Q: What does HSE06 hybrid DFT give for the Zr–Sr complex (Zr_Hf–Sr_Hf) in m-hafnium oxide (charge -1, spin 1/2, about C1 symmetry, nucleus: Hf with 7 O at 2.03 to 2.28 Å, 3.89 Å from the atom with the most spin)?
A: The spin-up minus spin-down electron count in the atom's Voronoi cell is 0.006 electrons, the atomic p spin population ρp (PAW sphere) is 0.002 electrons and the integrated d spin density inside the atomic PAW sphere is 0.004 electrons.

Task: estimate the DD-PBE0 on HSE06 geometries result for the F–Cl complex (F_i–Cl_C) in 4H-silicon carbide (4H polytype, charge +1, spin 1/2, on the hexagonal site of C, about C1 symmetry, nucleus: Si with 4 C at 1.87 to 1.91 Å, 3.13 Å from the atom with the most spin).
Answer: spin-up minus spin-down electron count in the atom's Voronoi cell 0.018 electrons